r²SCAN-D4//ωB97X-D3(BJ) run on the gas-phase dissociative ionization e⁻ + Mo(CO)2(N2) → Mo(CO)2 + N2⁺ + 2 e⁻ (remark: not checked against measurements; a ground state's spin is unsure) finished: thermodynamic threshold (T = 0 K) = 17.07 eV
r2SCAN run on amorphous InGaZnO4, 14 O atoms (those within 4 Å of the defect) at interstitial H (charge -1; as H on metal; nearest metals Zn at 1.7 Å, In at 2.1 Å, Zn at 2.9 Å, Ga at 3.0 Å and In at 3.2 Å) (remark: not checked against measurements; a learned potential made the glass; usually not the lowest form at this charge; includes a lasting rearrangement of the glass; without the cell's charged background, about 0.2 eV higher per unit of positive charge) finished: average O 1s XPS binding-energy shift (initial-state approximation, referenced to the same atoms without the defect) = 0.03 eV
LDA run on wurtzite GaN doped with 33.3% Y on the cation sites, (0001) film biaxially strained by +3%, one Ga₃₂Y₁₆N₄₈ SQS, P reversal in 48 f.u., lowest path found, path unconstrained (remark: not checked against measurements) finished: polarization reversal barrier = 49.1 meV per formula unit
RPBE//rev-vdW-DF2 run on loss of the N(CH₃)₂ ligand from Ti(N(CH₃)₂)* to give Ti* + N(CH₃)₂* on the Al termination of Al₃Ti(110) (remark: this method puts whole depositions too far uphill; the program warned about an electronic state) finished: energy change of the surface reaction, each species adsorbed on its own = 0.41 eV
PBEsol run on Σ41 (540)[001] symmetric tilt grain boundary in rock-salt TiN (remark: not checked against measurements; a lower structure may exist) finished: interfacial work of separation = 2.95 J/m^2
ωB97M-V//r²SCAN+rVV10 run on bulk GaF₃ crystal (R-3c), etch reaction GaF3(s) + HCOOH(g) → GaF2(HCOO)(g) + HF(g) (remark: only r2SCAN+rVV10 has a lab check's verdict) finished: overall reaction energy per atom removed = 2.31 eV
ωB97M-V//ωB97X-D3(BJ) run on the gas-phase dissociative ionization e⁻ + Mo(cod) → Mo⁺ + cod + 2 e⁻, cod: 1,5-cyclooctadiene (remark: not checked against measurements; far from the other functionals) finished: thermodynamic threshold (T = 0 K) = 8.48 eV
scalar-relativistic r²SCAN run on isolated neutral Ti–Ni atom pair, lowest state found, φ defined by V(r) = (Z_1Z_2e²/4πε_0r)φ(r) (remark: not checked against measurements) finished: Coulomb screening function at an internuclear distance of 0.2 Å = 0.255, Coulomb screening function at an internuclear distance of 0.25 Å = 0.194, Coulomb screening function at an internuclear distance of 0.3 Å = 0.149, Coulomb screening function at an internuclear distance of 0.35 Å = 0.118, Coulomb screening function at an internuclear distance of 0.4 Å = 0.0952, Coulomb screening function at an internuclear distance of 0.45 Å = 0.0779
ωB97X-D3(BJ) run on gaseous BCl3(thf)⁺, doublet, cation of: trichloro(tetrahydrofuran)boron finished: distance from the B centre to the nearest ligand Cl atom = 1.749 Å, longest B(center)–Cl(ligand) distance = 1.904 Å, distance between B and O = 1.471 Å, minimum bond angle θ(Cl–B–Cl) = 84 deg, widest Cl–B–Cl angle = 117 deg, Cl-B-O bond angle (min.) = 111 deg
transition-state theory on ωB97M(2)//PBE0-D3(BJ) run on gas-phase reaction NbEt5 + NH3 → NbEt4(NH2) + C2H6 (remark: not checked against measurements; the barrier from the reactants' complex may be much higher) finished: base-10 logarithm of the per-molecule reaction rate in s⁻¹ at 200 °C and p(co-reactant) = 100 Pa = -4.0, base-10 logarithm of the per-molecule reaction rate in s⁻¹ at 300 °C and p(co-reactant) = 100 Pa = -2.9, base-10 logarithm of the per-molecule reaction rate in s⁻¹ at 400 °C and p(co-reactant) = 100 Pa = -2.1
rev-vdW-DF2//r²SCAN+rVV10 run on HBr adsorbate on hydroxylated monoclinic HfO₂(1̄11) with surface densities of 2.3 nm⁻² terminal OH, 2.3 nm⁻² bridging OH and 2.3 nm⁻² H₂O, coverage 0.76 per nm², reacted: split into Br (on Hf) and H (on O), 1 Br-H bond opened (remark: not checked against measurements; other products may be lower) finished: adsorption energy with surface reaction, referenced to the gas-phase molecule (exothermic negative) = -1.45 eV
rev-vdW-DF2 run on SiHI on Si-terminated RhSi(011) (MnP prototype, axes b < a < c) (remark: this method missed its lab check) finished: formation energy relative to SiH₄(g), HI(g) and H₂(g) = -2.10 eV
r²SCAN+rVV10 run on polar o-Hf₀.₅Zr₀.₅O₂ with 6.25% of the cations replaced by Y and 1.56% of the O sites left vacant as compensation, biaxially strained (-2%) (111) film, single Hf₁₅Zr₁₅Y₂O₆₃ SQS, coherent polarization reversal, O-crossing path through Pbcm (cation planes traversed) (remark: not checked against measurements) finished: polarization reversal barrier = 133.3 meV per formula unit, energy of the polarization-reversed state with respect to the starting state, for a fixed dopant arrangement = 9.3 meV per formula unit, spontaneous polarisation along c, taken as half the switched charge = 65.3 μC cm⁻², out-of-plane Ps = 38.9 μC cm⁻²
r²SCAN+rVV10 run on one Y atom on free-standing monolayer 1H-MoS2 with O in place of both S atoms of one column, at the transition state for passing through finished: perpendicular distance from the mid-plane of the sheet = 0.00 Å, Bader charge of Y = 1.74 e, Hirshfeld magnetic moment of Y = 0.13 Bohr magnetons, net spin moment = 1 Bohr magnetons, nearest-neighbor Y–O distance = 2.10 Å, nearest-neighbor Y–Mo distance = 2.49 Å
PBEsol + non-self-consistent spin-orbit coupling on rescaled r²SCAN geometries run on PtSi (Pnma), free-standing 0.9 nm thick (010) film, 5 atomic layers, 300 K, current along [100] (remark: not checked against measurements) finished: width-normalized ballistic conductance = 4.66 G₀/nm, ballistic conductance per unit area = 0.401 ×10¹⁵ S/m², area-normalized ballistic conductance relative to bulk = 0.890, (σ/τ)/(σ/τ)_bulk at equal constant τ = 0.569
scalar-relativistic ωB97M-V run on isolated neutral Zn–Ba atom pair, collision: head-on, energy: CM frame, electronic state: lowest found (remark: not checked against measurements) finished: minimum approach distance at an energy of 1000 eV = 0.651 Å, minimum approach distance at an energy of 3000 eV = 0.4632 Å
r2SCAN run on bixbyite In₂O₃ (Ia3̄, No. 206), substitutional vanadium on the In site, q = +2, 6-fold coordinated In site, host In–O bond lengths 2.13–2.23 Å (remark: such values missed their lab check) finished: O 1s BE(defective) − BE(pristine), initial state only, 2-atom mean for the lower-valued of 2 kinds of site at 1.8 Å from the defect centre = 1.41 eV, initial-state ΔEB(O 1s) w.r.t. perfect crystal (avg. of 2 atoms at r = 1.8 Å from defect center, higher-valued of 2 site types at this r) = 1.50 eV, initial-state EB(defective) − EB(pristine) for O 1s, averaged over 2 atoms 2.3 Å from the defect center = 0.66 eV
optB88-vdW//r²SCAN+rVV10 run on non-crystalline SiO₂ with 4.1 surface OH groups per square nanometer, reaction O-H* + AlMe2(OiPr) → O-AlMe2* + iPrOH (AlMe2(OiPr) = isopropoxodimethylaluminium) at a full inhibitor layer of bis(dimethylamino)dimethylsilane (bound by SiMe2(NMe2)2 + H* → SiC4H12N* + C2H7N; 2.1 per nm²), 1.45 nm² surface unit cell (remark: not checked against measurements; one patch of a glass that a learned potential made; the slab has a lower form) finished: E(adsorbed products) − E(separated reactants) = -1.34 eV, ΔE_rxn (separated reactants → separated products) = -0.33 eV
harmonic transition-state theory on RPBE//rev-vdW-DF2 run on CH₂NH₂(a) → CH₂NH(a) + H(a) on the Si-terminated (101̄2) face of TaSi₂ (remark: the surface itself rearranges) finished: log10 of the reverse reaction rate per site in s⁻¹ at unit coverages and 300 °C = 2.9
r²SCAN+rVV10 run on a-Si:H with 10 at.% H (H₁₂Si₁₀₈ model), reaction Si-Si + HF → Si-F + H-Si of one molecule with one Si-Si bond, at one 2.49 Å bond picked for a low transition state, with the attacked Si bonded to 4 Si, and the leaving Si to 4 Si at angles of 82°, 111° and 132° to the bond, with the molecule beside it, before it reacts (remark: a learned potential made the glass) finished: d(Si_attacked–Si_leaving) = 2.54 Å, Si–F_mol distance at the attacked Si = 3.27 Å, d(F_molecule–H_transferred) = 0.96 Å, distance d(Si–H) between the leaving and transferred atoms = 2.67 Å
ωB97X-D3(BJ) run on gaseous WClBr4⁻, triplet, anion of: tetrabromochlorotungsten finished: zero-point vibrational energy = 0.124 eV, ω_min (harmonic) = 48 cm^-1, maximum harmonic vibrational wavenumber = 391 cm^-1
r²SCAN+rVV10 run on rock-salt Al₀.₆₇Sc₀.₃₃N doped with 8.33 at.% Gd (cation basis), fully relaxed Al₂₈Sc₁₆Gd₄N₄₈ supercell, one special quasi-random structure finished: cell volume divided by the number of cation sites = 20.10 Å³
ωB97M-V//ωB97X-D3(BJ) run on gaseous RuEt, name: ethylruthenium (remark: a species has a lower, rearranged form) finished: ground state multiplicity M = 4
r²SCAN on r²SCAN+rVV10 geometries run on a free-standing (100) film of 4 cation layers cut from rock salt (Fm-3m) GaN, bare (remark: not checked against measurements) finished: E_surf (mean of both faces) = 1.1 J/m^2, E_rel (ref. bulk WZ, P63mc) = 1232.1 meV per cation, energy of the crystal that it was cut from relative to the bulk wurtzite (P63mc) phase = 929.5 meV per cation, magnitude of the vacuum potential step across the slab = 0.00 eV
r2SCAN run on threefold-coordinated Si atom bonded to two O and one Si near the interface of SiO₂ on Si₀.₇₅Ge₀.₂₅(110) strained to the in-plane lattice constant of Si, 1.4 Å into the amorphous SiO2 from interface 1, total charge 0, reaction: Si-H → bare Si + H in a nearby bond (remark: one path at one site in one model; the bonds that change differ from those named; a lower spin state wasn't relaxed; only H's modes are counted, with one too many at the saddle; the same calculation in HSE06 missed its lab check) finished: zero-point energy of the transition state minus that of the reactant state, with hydrogen = -0.069 eV, ΔE_ZPE‡ (forward, D) = -0.049 eV, zero-point correction to the reverse barrier with hydrogen = -0.056 eV, ΔZPE of the reverse barrier with deuterium = -0.040 eV, change in reaction energy due to zero-point energy, for hydrogen = -0.013 eV, ZPE correction to the reaction energy (D) = -0.010 eV
r²SCAN+rVV10 run on Na adatom on suspended single-layer 1H-MoS₂ with a single Re_Mo substitution, where the atom settles on the sheet (remark: this method missed its lab check) finished: perpendicular distance from the mid-plane of the sheet = 3.57 Å
r2SCAN run on polar o-Hf₀.₅Zr₀.₅O₂ with 18.8% of the cations replaced by Cr and 4.69% of the O sites left vacant as compensation, fully relaxed Hf₁₃Zr₁₃Cr₆O₆₁ supercell, one special quasi-random structure (remark: not checked against measurements; uncertain, as one strain is very soft) finished: Hill-averaged bulk modulus = 140 GPa, GH = 67 GPa
r²SCAN ΔSCF run on amorphous HfO₂ layer between (001)-oriented Ti₃AlC electrodes, C atom (bonded to 6 Ti at 2.07 to 2.12 Å; 2.0 Å into the electrode from the electrode's outer plane) in a stack (remark: atoms' shifts narrowly missed their lab check; one small model of the interface; the stack's own moments are left out) finished: EB(C 1s) relative to EF, calibrated to one measured peak = 282.09 eV, ΔEB(C 1s) relative to the mean line inside the electrode = -0.01 eV
r2SCAN run on amorphous SiO₂ with one added Cu atom, net charge +2, Fermi energy at midgap, cell average over ground-state sites (remark: not checked against measurements; a learned potential made the glass) finished: formation energy with μ_Cu = E(bulk Cu) = 4.97 eV, formation energy with μ_Cu set to the energy of an isolated Cu atom = 1.07 eV
r²SCAN-D4/SMD//B3LYP-D4 with no outer waters run on the aqueous conversion of [Ga(C4H4O4)(H2O)5]⁺ (octahedral, singlet, ligand bound by 1 carboxyl O) to [Ga(C4H5O4)(OH)(H2O)3]⁺ (octahedral, singlet, ligand bound by 2 carboxyl O, protonated at carboxyl O), balanced by liquid water; ligand, in any protonation state: succinate (remark: not checked against measurements) finished: Gibbs energy change under standard-state conditions at 25 °C = 0.3 kJ mol⁻¹
PBE0-D3(BJ) run on the gas-phase reaction SnH3(NHMe) → SnH3 + NHMe finished: d_reactant(Sn-N), leaving ligand = 2.030 Å, Wiberg-Mayer bond order to the leaving group (total) = 0.85, relaxed force constant of the dissociating bond = 264 N/m, q_Bader(LG), reactant (LG = leaving group) = -0.53 e, electronic bond dissociation energy without fragment relaxation = 282 kJ mol⁻¹
r2SCAN run on amorphous In-Ga-Zn oxide (In:Ga:Zn = 3:1:1), In atom (neighbours O at 2.07, 2.14, 2.15, 2.29 and 2.38 Å; H at 1.89 Å; nearest metal Zn at 2.93 Å; 1.89 Å from the defect) at interstitial H (charge -1; as H on metal; nearest metals In at 1.9 Å, In at 2.0 Å, In at 2.7 Å, Zn at 2.9 Å and In at 3.2 Å) (remark: such values missed their lab check, which had only other elements; a learned potential made the glass; usually not the lowest form at this charge; includes a lasting rearrangement of the glass) finished: ¹¹⁵In quadrupolar coupling constant C_Q = -166 MHz, EFG asymmetry parameter η = 0.78